r2SCAN run on Nb3AlN2 (space group P63/mmc), -3% biaxial strain in the (0001) plane finished: lattice constant a = 2.994 Å, lattice constant c = 20.00 Å, density = 7.139 g/cm³, mean distance to the nearest neighbour = 2.303 Å, shortest distance from Nb to its first shell of neighbours = 2.188 Å, longest distance from Nb to its first shell of neighbours = 2.222 Å
r2SCAN+D3(BJ) run on Ta8SeS3 (space group I4mm, No. 107), at 12 GPa finished: lattice constant a = 4.621 Å, lattice constant c = 17.87 Å, density = 14.13 g/cm³, mean distance to the nearest neighbour = 2.560 Å, shortest distance from Se to its first shell of neighbours = 2.576 Å, longest distance from Se to its first shell of neighbours = 3.271 Å
HSE06 run on Ge4SeTe3 (space group Cm, No. 8), (001) plane strained biaxially by -1.2% finished: lattice constant a = 7.507 Å, lattice constant b = 4.071 Å, lattice constant c = 13.97 Å, density = 6.002 g/cm³, mean distance to the nearest neighbour = 2.734 Å, shortest distance from Se to its first shell of neighbours = 2.636 Å
HSE06 run on Li4Sr4As3P (space group Pm, No. 6), at 2 GPa finished: lattice constant a = 7.492 Å, lattice constant b = 4.438 Å, lattice constant c = 7.845 Å, density = 4.036 g/cm³, mean distance to the nearest neighbour = 2.770 Å, shortest distance from As to its first shell of neighbours = 2.621 Å
r2SCAN run on WAlO4 (space group Immm, No. 71), at 20 GPa (remark: doubtful: the cells may differ in a second way, such as a distortion that only some of them made, so their differences needn't come from the stated change) finished: lattice constant a = 6.241 Å, lattice constant b = 6.197 Å, lattice constant c = 11.70 Å, density = 8.066 g/cm³, mean distance to the nearest neighbour = 1.872 Å, shortest distance from W to its first shell of neighbours = 1.882 Å; vs measured: WAlO4 (C2/m) at ambient pressure: density 7.69 g/cm³ (single crystal)
r2SCAN+D3(BJ) run on P (space group Pa-3, No. 205) finished: lattice constant a = 6.543 Å, density = 1.469 g/cm³, mean distance to the nearest neighbour = 1.891 Å, shortest distance from P to its first shell of neighbours = 1.891 Å, longest distance from P to its first shell of neighbours = 1.891 Å; vs measured: P (cubic P4, I-43m): density 1820 kg/m³ (298 K)
rev-vdW-DF2 run on H2Zn2O3 (space group P-3m1, No. 164) finished: lattice constant a = 3.136 Å, lattice constant c = 7.271 Å, density = 4.847 g/cm³, mean distance to the nearest neighbour = 1.469 Å
r2SCAN run on Cr4SbP7 (space group P1) finished: lattice constant a = 4.465 Å, lattice constant b = 6.195 Å, lattice constant c = 6.477 Å, density = 5.587 g/cm³, mean distance to the nearest neighbour = 2.335 Å, shortest distance from Sb to its first shell of neighbours = 2.376 Å
HSE06 run on Pt8SeS7 (space group P1), -0.8% uniaxial strain along [010] finished: lattice constant a = 6.469 Å, lattice constant b = 6.431 Å, lattice constant c = 6.648 Å, density = 11.19 g/cm³, mean distance to the nearest neighbour = 2.321 Å, shortest distance from S to its first shell of neighbours = 2.296 Å
r2SCAN run on Ta5Nb2 (space group I4/mmm, No. 139), (001) plane strained biaxially by -1.5% finished: lattice constant a = 3.253 Å, lattice constant c = 23.56 Å, density = 14.53 g/cm³, mean distance to the nearest neighbour = 2.846 Å, shortest distance from Ta to its first shell of neighbours = 2.848 Å, longest distance from Ta to its first shell of neighbours = 2.858 Å
r2SCAN run on TiW2Al5 (space group P4/mmm, No. 123) finished: lattice constant a = 3.869 Å, lattice constant c = 8.095 Å, density = 7.543 g/cm³, mean distance to the nearest neighbour = 2.736 Å
HSE06 run on MgTa2S4 (space group Imm2, No. 44), at 12 GPa finished: lattice constant a = 3.226 Å, lattice constant b = 12.88 Å, lattice constant c = 5.534 Å, density = 7.427 g/cm³, mean distance to the nearest neighbour = 2.419 Å, shortest distance from Mg to its first shell of neighbours = 2.462 Å